DFT results

| formula | space group | system | functional | average nearest-neighbour interatomic distance [Å] | geometric slab thickness excluding atomic radii [Å] | min. internuclear distance [Å] |
|---|---|---|---|---|---|---|
| tetragonal NaZn2Ga2(100) slab | I4/mmm | film thickness 5.9 Å | DFT (LDA) | 2.554 | 4.018 | 2.363 |